{"compound": "Si substituting for Ni at the Σ11 (113)[1-10] symmetric tilt grain boundary in fluorite NiSi2", "system": "substituting on the most open Ni site, one antisite atom per 0.72 nm²", "method": "r²SCAN", "remark": "not checked against measurements", "ΔE_seg from a substitutional site in bulk NiSi2 (negative = attractive) [eV]": -0.32}